First-principles data

formula & symmetry & system & method & remark & result \\
\hline
RuSi (ruthenium monosilicide) & #221 & oxygen in an interstitial position, energetically most favorable site, gaseous O$_2$ as the O reservoir & r2SCAN+rVV10 on rescaled r2SCAN geometries & not checked against measurements & solution energy (without zero-point energy) 1.64 eV; solution energy (with zero-point energy from r2SCAN) 1.66 eV \\
InGaZnO$_4$ with an amorphous structure & - & Ga atom (bonded to 5 O; 2.41 Å from the defect) at interstitial H (charge +1; as a hydroxyl; nearest metals Ga at 2.4 Å, In at 2.5 Å, In at 2.7 Å, In at 2.9 Å and In at 3.0 Å) & r²SCAN & such values missed their lab check; a learned potential made the glass & quadrupole coupling C_Q of ⁷¹Ga 15.0 MHz; field-gradient asymmetry η 0.58 \\
electron-impact ion-pair formation from gas-phase Si(NCO)$_3$ yielding Si(NCO)$_2$⁺ and NCO⁻ & - & - & PBE0-D3(BJ)//ωB97X-D3(BJ) & not checked against measurements & thermochemical threshold energy at 0 K 8.97 eV \\
Ag-substituted tetragonal MoSi$_2$(112) (Si-terminated, one Si → Ag, site depth 2.5 Å) & - & - & RPBE on rescaled rev-vdW-DF2 geometries & the same calculation in rev-vdW-DF2 missed its lab check on pure metals & substitution energy (Ag taken from solid Ag, Si returned to solid Si) 2.92 eV; segregation energy (from the like site 4.4 Å deep, negative if this site is favored) -0.14 eV \\
hydroxylated monoclinic HfO2(-111), with 2.3 terminal OH and 2.3 bridging OH per nm² & - & N atom (in C2H7N, which has no bond to the surface; bonded to H and 2 C; donating an H bond to O) of reacted Zr(NMe2)4 (split into C6H18N3Zr (on Hf and O) and C2H7N (with H from the slab, with no bond to the surface)), coverage 0.76 per nm² & r2SCAN+rVV10 & other products may be lower & bond length N-H 1.02 Å; shortest bond length N-C 1.44 Å; longest bond length N-C 1.45 Å; hydrogen-bond length from H to its acceptor (donated to O) 2.02 Å; height above the adsorbate-free surface's top heavy atom 1.9 Å \\
the gas-phase dissociation HfCpBr⁻ → HfBr + Cp⁻ & - & - & ωB97M-V//ωB97X-D3(BJ) & not checked against measurements & dissociation energy at 0 K 3.56 eV \\
beryllium–tellurium neutral-atom pair in isolation & - & lowest-energy state found, zero impact parameter, as a function of c.m. collision energy & scalar-relativistic MP2 & not checked against measurements & distance of closest approach (at 1000 eV) 0.3746 Å; distance of closest approach (at 3000 eV) 0.2334 Å \\
vacant O site near the boundary between non-crystalline HfO$_2$ and non-crystalline In$_3$GaZn$_2$O$_8$ & - & 6.0 Å into the amorphous HfO2 from interface 2, total charge +1, reaction: H in the O vacancy → the vacancy + H on a nearby anion & r²SCAN & one path at one site in one model; may include a change elsewhere in the stack; a lower spin state wasn't relaxed; not checked against measurements & forward barrier 2.85 eV \\
first transition state in the aqueous cleavage of the Si-O bond of Si(OSiH3)2F-OSiH3 (a cluster model of SiO2) by HF with H3PO4 & - & 3 further explicit waters, etchant at 1 mol/L, its parts already together, associative path; at this point: Si-F forms and H transfer & ωB97M-V/SMD//B3LYP-D4 & - & Si-O Wiberg bond order (bond to the leaving group) 0.74; intrinsic atomic orbital charge on the central Si 1.96 e; intrinsic atomic orbital charge on the leaving O -1.01 e; Si-F Wiberg bond order (forming bond) 0.17 \\
cyclo[C(CH$_2$CH$_3$)CHCH(O)CHCHCH]* + O* → cyclo[C(CHCH$_3$)CHCH(O)CHCHCH]* + OH* on Mo(111) & - & - & harmonic transition-state theory on r2SCAN+rVV10//rev-vdW-DF2 & the same calculation in rev-vdW-DF2 missed its lab check on barriers & log10 of the forward rate constant in s⁻¹ (200 °C, per site at unit coverages) 5.4; log10 of the forward rate constant in s⁻¹ (300 °C, per site at unit coverages) 6.7; log10 of the forward rate constant in s⁻¹ (400 °C, per site at unit coverages) 7.6; log10 of the backward rate constant in s⁻¹ (300 °C, per site at unit coverages) 8.7 \\
reaction Al(EtCp)Cl* → Al(EtCp)* + Cl* on Al/Ir-terminated IrAl(110) & - & - & r2SCAN+rVV10//rev-vdW-DF2 & the same calculation in rev-vdW-DF2 missed its lab check & activation barrier from the adsorbed reactant 1.34 eV \\
(0001) surface of GaN with three fluorine atoms for every four outermost gallium atoms & - & surface F atom (bonded to 2 Ga; 0.5 Å below the surface's top heavy atom; one of 6 alike) & r2SCAN+rVV10 & the slab has an unscreened polarization field & shortest bond length F-Ga 1.95 Å; longest bond length F-Ga 2.18 Å \\
Al-terminated D023 Al3Zr(101) with a flat, clean surface & - & cut with its top layer 0.49 Å above the next (Al) layer, termination variant 1, primitive surface cell & r²SCAN & not checked against measurements & fraction of electrons reflected into another band 0.30 \\
gas-phase dissociative electron attachment e⁻ + MoMe(CO)3 → MoMe(CO)2⁻ + CO & - & - & B2GP-PLYP-D3(BJ)//ωB97X-D3(BJ) & not checked against measurements; a ground state's spin is unsure & thermochemical threshold energy at 0 K 0.11 eV \\
amorphous In-Ga-O with In:Ga = 1:2 & - & In atom (neighbours O at 2.05, 2.05, 2.07 and 2.16 Å; nearest metal Ga at 3.15 Å; 2.72 Å from the defect) at an O vacancy (charge +1; the missing O was bonded to 2 In and 1 Ga; nearest metals Ga at 1.9 Å, In at 2.7 Å, Ga at 3.0 Å, Ga at 3.2 Å and In at 3.2 Å) & r²SCAN & not checked against measurements; a learned potential made the glass; it may ionize in a larger cell; this method's Ga and In couplings were 30 to 70% too small in two measured radicals; the isotropic part lacks core polarization; this form is never the stable one in HSE06 & isotropic ¹¹⁵In hyperfine coupling 60.3 MHz; principal ¹¹⁵In hyperfine value (smallest in size) 59.4 MHz; principal ¹¹⁵In hyperfine value (middle in size) 59.5 MHz; principal ¹¹⁵In hyperfine value (largest in size) 61.9 MHz \\
4H-carborundum & - & pair made of hydrogen in an interstitial position and a silicon-on-carbon antisite, 4H polytype, charge 0, spin 1/2, on the hexagonal site of C, about Cs symmetry, nucleus: Si with 3 C at 1.85 to 1.88 Å and 1 Si at 2.19 Å, 3.81 Å from the atom with the most spin & PBEsol on HSE06 geometries & this charge is never the stable one & net spin on the atom (in its Voronoi cell) 0.127 electrons \\
diamond-cubic Ge & Fd-3m & Hg on Ge's site, net spin 2 μB at charge 0 and 1 μB at charge -1 & r²SCAN & the spin is unsure; less sure for a partly filled level; depends on the cell's size; such energies were too low in their lab check & vertical emission energy if radiative (electron capture at charge 0) 0.31 eV; vertical photoionization energy (electron release from charge -1) 0.36 eV; vertical emission energy if radiative (hole capture at charge -1) 0.09 eV; vertical photoionization energy (hole release from charge 0) 0.13 eV \\
ZnO (P63mc) with H on 6.25% of the O sites (2.6×10²¹ cm⁻³) & - & periodic array of neutral dopants, at the undoped r2SCAN lattice, site symmetry 3m, no spin-orbit coupling & LAK on r2SCAN geometries & not checked against measurements; another form is close in energy, and other methods may prefer it; the Fermi level is uncertain & Fermi level above the conduction band edge 1.095 eV \\
clean Co(0001) & - & bis(ethylcyclopentadienyl)ruthenium adsorbed on a full inhibitor layer of ethanol (bound by EtOH → C2H5O* + ½ H2; 5.4 per nm²), simulation cell cross-section 1.47 nm² & transition-state theory on optB88-vdW//r2SCAN+rVV10 & not checked against measurements; with estimated vibrations & log10 of the rate constant of molecular desorption in s⁻¹ (150 °C) 10.1; log10 of the rate constant of molecular desorption in s⁻¹ (250 °C) 11.7; log10 of the rate constant of molecular desorption in s⁻¹ (350 °C) 12.7 \\
α-cristobalite SiO2(101) with 4.9 single silanols per nm² & - & etch step (*O)SiF3 + HCl(g) → *OH + SiClF3(g) (HCl breaking the last Si-O back bond; once the site has reacted with 2 HF), 1.63 nm² cell & ωB97M-V//r2SCAN+rVV10 & r2SCAN+rVV10 missed its lab check on barriers & activation barrier (from the adsorbed state) 1.42 eV; transition-state energy (relative to the separated reactants) 0.99 eV; reverse barrier (from the adsorbed products) 0.84 eV \\
Dy/F co-substituted anatase TiO$_2$ with 1 Dy on the Ti sublattice and 1 F on the O sublattice per 8 f.u. & - & lowest-energy configuration found, zero stress, space group Cm, ideal anatase axes with a ≤ b & PBEsol & not checked against measurements; the anatase cell is probably only metastable & lattice constant a 3.775 Å; lattice constant b 3.814 Å; lattice constant c 10.031 Å; volume per formula unit 36.10 Å³; largest deviation of a cell angle from 90° 0.6 degrees \\
Rh(acac)(CO)2 adsorbed on Si-terminated MnP-type RhSi(011) (axes b < a < c) & - & acac: acetylacetonate & optB88-vdW//rev-vdW-DF2 & the same calculation in rev-vdW-DF2 missed its lab check & adsorption energy (negative if bound) -2.93 eV; formation energy (against Rh(s), CH4(g), H2O(g) and H2(g)) 6.42 eV \\
NH$_2$* + O* → NH* + OH* on RhAl(110) (Al/Rh termination) & - & - & harmonic transition-state theory on RPBE//rev-vdW-DF2 & - & log10 of the forward rate constant in s⁻¹ (200 °C, per site at unit coverages) 1.5; log10 of the forward rate constant in s⁻¹ (300 °C, per site at unit coverages) 3.5; log10 of the forward rate constant in s⁻¹ (400 °C, per site at unit coverages) 4.9; log10 of the backward rate constant in s⁻¹ (300 °C, per site at unit coverages) 4.5 \\
clean Pt(111) & - & one impact of a neutral 4 eV Xe atom, projectile launched 45° from the normal, aimed to miss one top-layer platinum atom by 1.31 Å and another by 1.61 Å, 0 K substrate, depths taken from the highest host atom, negative above it & r2SCAN molecular dynamics & one trajectory, not a mean & kinetic energy of the projectile (at 1.3 fs) 4.07 eV; kinetic energy of the projectile (at 27.2 fs) 4.10 eV; kinetic energy of the projectile (at 53.6 fs) 4.12 eV; kinetic energy of the projectile (at 80.1 fs) 4.03 eV; kinetic energy of the projectile (at 107.4 fs) 3.49 eV; kinetic energy of the projectile (at 137 fs) 2.52 eV \\